According to r2SCAN meta-GGA, rhombohedral Co3 Dy2 Fe1 (R-3m) has an E<sub>f</sub> of -0.14 eV/atom.